formula  space group  case  functional  remark  result
Pd2LaCaAs2  P-3m1, no. 164  +2.4% [11-20] uniaxial strain  r2SCAN  doubtful  total energy per atom referenced to zero strain 3.618 meV/atom
Cu2BaGeSe4  I222, no. 23  ε_biax = +1.5% in the (001) plane  r²SCAN+rVV10  -  total energy per atom referenced to zero strain 2.748 meV/atom; mean in-plane stress σ_∥ (positive = tensile) 1.148 GPa
HfFe4Si3  P4/mmm, no. 123  ε_biax = -3% in the (001) plane  MACE-MPA-0 (machine-learned potential)  -  total energy per atom referenced to zero strain 24.76 meV/atom; mean in-plane stress σ_∥ (positive = tensile) -10.92 GPa
CoFeTa4  I422, no. 97  [110]–[001] shear strain: +4.5%  EAM (force field)  -  total energy per atom referenced to zero strain 5.263 meV/atom; shear stress component 2.420 GPa
ordered Ge0.125Si0.875  P3m1, no. 156  -1.5% biaxial (10-10) strain at constant perpendicular cell length  PBEsol  -  total energy per atom referenced to zero strain 6.784 meV/atom; mean in-plane stress σ_∥ (positive = tensile) -3.650 GPa
ZnBa2SeO6  Fm-3m, no. 225  +2.4% biaxial (001) strain at constant perpendicular cell length  vdW-DF3-opt1  -  total energy per atom referenced to zero strain 10.38 meV/atom; mean in-plane stress σ_∥ (positive = tensile) 5.236 GPa
WGe  P213  -3% uniaxial strain along [111]  SevenNet-l3i5 (machine-learned potential)  -  total energy per atom referenced to zero strain 6.686 meV/atom; σ (uniaxial, tension positive) -4.525 GPa
SiSe2  I-42d  +3.6% biaxial strain in the (001) plane, other dimensions held  OFR2  -  total energy per atom referenced to zero strain 8.112 meV/atom; mean in-plane stress σ_∥ (positive = tensile) 1.400 GPa